Calculated properties

| formula | symmetry | measured | functional | remark | formation energy [eV/atom] |
|---|---|---|---|---|---|
| Cu5Ca | P6/mmm, no. 191 | - | SevenNet-l3i5 (machine-learned potential) | - | -0.12 |
| scandium(III) oxide (Sc2O3) | R-3, no. 148 | Sc2O3 (Ia-3): formation enthalpy -1905 kJ/mol | GGA-PBEsol | - | -3.55 |
| NbY2Te2S | P-3m1, no. 164 | - | r2SCAN meta-GGA | - | -1.16 |
| δ-tungsten mononitride | - | formation enthalpy -24.5 kJ/mol, or -0.127 eV/atom (δ, WC-type, 298 K) | r2SCAN meta-GGA | doubtful: it includes the strain energy of another functional's geometry | -0.16 |